First-principles data

HgAsP (R3) was studied in r2SCAN+rVV10, where its V/N equals 26.4 Å^3/atom. Within DFT-r2SCAN, NiRh3AlSi3 (P21) is found to have a V/N of 12.7 Å^3/atom. Cs5GdS4 (P2_12_12) was studied in DFT-PBE, where its V/N equals 45.6 Å^3/atom. Y5Pd2Bi (I4/mcm) was studied in DFT-r2SCAN, where its V/N equals 26.3 Å^3/atom. Within DFT-r2SCAN, MnNb4N5 (R3m) is found to have a V/N of 10.6 Å^3/atom. Within r2SCAN+D4, BiN (P4/nmm) is found to have a V/N of 19.6 Å^3/atom. Li5Ni2F12 (P1) was studied in r2SCAN+U, where its V/N equals 9.5 Å^3/atom. Fe(OH)Cl (Cmc21) was studied in DFT-r2SCAN, where its V/N equals 13.1 Å^3/atom.